[detailed balance with unit sticking on optB88-vdW//rev-vdW-DF2] AlH2(acac) adsorbed on Al/Ru-terminated RuAl(110), acac: acetylacetonate (remark: the same calculation in rev-vdW-DF2 missed its lab check on binding energies): common logarithm of the desorption rate coefficient k_des in s⁻¹ at 200 °C = -20.4, common logarithm of the desorption rate coefficient k_des in s⁻¹ at 300 °C = -13.7, common logarithm of the desorption rate coefficient k_des in s⁻¹ at 400 °C = -9.1
[ωB97X-D3(BJ)] product complex of the gas-phase ligand exchange SiH2I2 + Al(N(CH3)2)3 → SiH2IN(CH3)2 + Al(N(CH3)2)2I, singlet: r(Si–I) of the scissile bond = 4.27 Å, Mayer bond index of the Si-I bond that the reaction cleaves = 0.00, r(Al–N) of the scissile bond = 1.97 Å, Mayer bond index of the Al-N bond that the reaction cleaves = 0.65, r(Si–N) for the bond made in the reaction = 1.84 Å, bond order (Mayer) of the Si–N bond formed on going from reactants to products = 0.80
[ωB97M-V/C-PCM//B3LYP-D4] the aqueous cleavage of the Si-Si bond of SiH(OH)2-SiH3 (a cluster model of silicon) by HF2⁻ with NH4⁺, 3 further explicit waters, etchant at 1 mol/L, its parts already together, associative path (remark: this method missed its lab check; in ωB97M-V/SMD it lies below a neighboring minimum, so is no barrier from that side): free energy of the third transition state (3 hydrogen transfers) relative to the isolated reactants at 25 °C = 37.2 kJ/mol
[r2SCAN] In-Zn-O in the amorphous phase (In:Zn at. ratio 5:1), O atom (bonded to 4 In; 3.77 Å from the defect) at an O vacancy with one H 2.8 Å away (charge -1; as H on metal; the missing O was bonded to 2 In and 1 Zn; the metals nearest to the vacant site are In at 1.8 Å, Zn at 1.9 Å, In at 2.5 Å, Zn at 2.7 Å and In at 3.6 Å) (remark: such values missed their lab check; a learned potential made the glass; it may ionize in a larger cell; metals trap two of the electrons, and in HSE06 such forms are almost never as stable as charge +1): electric quadrupole coupling constant C_Q of the O-17 nucleus = 2.30 MHz, EFG tensor asymmetry = 0.86
[PBEsol ΔSCF on r2SCAN+rVV10 geometries] bare amorphous HfO2, Cl atom (in Cl3Hf; bonded to Hf; Cl-Hf 2.34 Å) of reacted HfCl4 (split into Cl3Hf (on Hf and O) and Cl (on Hf)), coverage 0.84 per nm² (remark: its lab check passed, but had no case like this; one small patch, and a learned potential made the glass; other products may be lower): EB(Cl 2p3/2) (adsorbate-free surface E_vac = 0, calibrated to one experimental line) = 204.05 eV
[r2SCAN+rVV10] borophosphosilicate glass with three B and two P to 14 Si (modelled as Si28B6P4O75), reaction P=O + H2 → P(H)-OH of one molecule with one P=O bond, at one 1.45 Å bond picked as typical, with the attacked P bonded to O at 1.45, O at 1.56, O at 1.56 and O at 1.58 Å, and the double bond's O to 1 P, with the molecule beside it, before it reacts (remark: the glass is a bond-switching model): interatomic separation of the attacked P and the double bond's O = 1.45 Å, distance between the attacked P and the attacking H of the molecule = 3.11 Å, distance of the transferred hydrogen from the incoming molecule's attacking hydrogen = 0.74 Å, distance between the O of the double bond and the transferred H = 2.17 Å
[r2SCAN+rVV10//rev-vdW-DF2] dissociation of adsorbed Ta(CH₃)₃Cl₂ into adsorbed Ta(CH₂)(CH₃)₂Cl₂ and H on the Ta-covered, Si-terminated TaSi₂(101̄2) surface (17.7 Ta nm⁻²), 1.53 nm² cell (remark: the same calculation in rev-vdW-DF2 missed its lab check on clean surfaces' barriers; the layer has a lower arrangement that the search missed): ETS − E(gas-phase reactant) = -5.16 eV, transition-state destabilisation relative to the clean surface, both energies referenced to the gas (positive = less stable) = -4.47 eV
[PBE0-D4//rev-vdW-DF2] solid Gd(C5H4SiMe3)3 (C5H4SiMe3 has SMILES C[Si](C)(C)c1cc[cH-]c1), molecular crystal, space group Pbca, 8 formula units per primitive cell (remark: the same calculation in rev-vdW-DF2 missed its lab check on differences between like compounds): static-lattice sublimation energy = 134.0 kJ/mol, enthalpy of sublimation at 298 K, estimated as the static sublimation energy minus 2RT = 129.0 kJ/mol, D4 dispersion correction to the static sublimation energy = 154.6 kJ/mol
[HISS] Cu_Ga-H complex near the a-HfO₂/a-InGaZnO₄ interface, 3.1 Å into the amorphous InGaZnO4 from interface 1 (remark: one site in one model; not checked against measurements): binding energy Eb referenced to an isolated H atom, positive for a bound state, with the defect charge unchanged at 0 = 5.59 eV, E_bind of H (isolated-atom reference, positive = stable against loss of the atom), EF at the amorphous InGaZnO₄ VBM = 6.72 eV, energy gain on capture of a free H atom (positive if bound), Fermi level at the centre of the a-InGaZnO₄ gap = 5.22 eV, energy required to remove the H atom to a free atom, with the Fermi level at the CBM of amorphous InGaZnO₄ = 3.45 eV
[ωB97M-V//ωB97X-D3(BJ)] gas-phase ligand-exchange reaction Ti(CH₃)Cl₃ + SiH₂Cl₂ → TiH(CH₃)Cl₂ + SiHCl₃ (remark: not checked against measurements): enthalpy of activation at 298 K (singlet pathway, from separated reactants) = 108.4 kJ/mol
[rev-vdW-DF2] CH₃C(O)CC(CH₃)O(ads) → CH₃CCC(CH₃)O(ads) + O(ads) on CoSi₂(110) with mixed Co/Si termination: dTS(C-O), breaking bond = 1.72 Å, modulus of the imaginary harmonic frequency of the transition structure on a rigid slab = 345 cm⁻¹, transition-state net Bader charge of the adsorbate = -2.14 e, change in forward activation energy on including zero-point energy = -0.05 eV
[HSE06] interstitial Cl near the a-Al₂O₃/a-InGa₃Zn₂O₈ interface, 1.3 Å into the amorphous InGa3Zn2O8 from interface 2, bonded to 1 Ga + 1 In + 1 Zn at charge +1, bonded to 1 Ga + 1 Zn at charge -1 (remark: one site in one model; a metastable level; the glass itself may hold the carrier; includes a wider rearrangement of the stack; involves a charge at which the stack's own anions bond to each other; the defect moves or rebonds away from this site; not converged with the cell's size; this method missed its lab check; includes rebonding): configuration-coordinate difference ΔQ between the +1 and 0 charge states = 12.6 amu^½ Å
[r2SCAN] amorphous In-Ga-Zn-O (In:Ga:Zn = 2:1:2), In atom (bonded to 6 O; 3.76 Å from the defect) at interstitial H (charge -1; as H on metal; nearest metals In at 1.8 Å, Zn at 1.9 Å, Ga at 2.7 Å, Zn at 2.8 Å and In at 3.6 Å) (remark: such values missed their lab check, which had only other elements; a learned potential made the glass; usually not the lowest form at this charge; includes a lasting rearrangement of the glass): C_Q(¹¹⁵In) = 98 MHz, EFG tensor asymmetry = 0.47
[r2SCAN] intact Zr–O bond near the amorphous ZrO₂/amorphous Al₂O₃ interface, 1.3 Å into the amorphous ZrO2 from interface 1, total charge 0, reaction: Zr-O + H2 → Zr-H + H-O (remark: one path at one site in one model; only H's modes are counted; not checked against measurements): forward-barrier shift from zero-point motion with hydrogen = -0.103 eV, ΔE_ZPE‡ (forward, D) = -0.073 eV, zero-point energy correction to the reverse barrier for hydrogen = -0.122 eV, zero-point correction to the reverse barrier with deuterium = -0.087 eV, change in reaction energy due to zero-point energy, for hydrogen = 0.020 eV, zero-point energy correction to the reaction energy, with deuterium = 0.014 eV
[r2SCAN-D4//ωB97X-D3(BJ)] gas-phase reaction Hf(OH)₃F + H₂O → Hf(OH)₄ + HF (remark: the same calculation in ωB97M-V missed its lab check on activation energies; the saddle lies below the separated products): enthalpy of activation at 298 K (singlet pathway, from separated reactants) = 2.5 kJ/mol
[DD-RSH-CAM] MgZnSe2 (space group P-4m2), Cu on Mg's site, an ordered alloy (remark: this method missed its lab check on levels): zero-phonon line energy E_ZPL for capture of a hole by the defect with charge -1 = 2.28 eV, relaxation energy for hole capture in charge state -1 = 0.25 eV, mean energy of the phonons coupled to hole capture by a centre of charge -1 = 30 meV, lower bound on the HR factor for hole capture at charge -1 = 8.5, classical barrier for nonradiative hole capture in charge state -1 = 4.07 eV, peak photon energy emitted if hole capture by the -1 charge state is radiative = 2.02 eV